DFT results

r2SCAN+rVV10 predicts that the Wulff shape of antipolar orthorhombic (Pbca) ZrO2 (long axis a, with water at a chemical potential of -1.0 eV from a free molecule's energy at 0 K, built from the faces (001), (010), (011), (100), (201), (210), (211)) (remark: not checked against measurements) has an area share of the (211) faces of 51 %, an area share of the (100) faces of 14 %, an area share of the (001) faces of 12 %, an area share of the (010) faces of 12 %, an area share of the (011) faces of 9 % and an area share of the (201) faces of 3 %.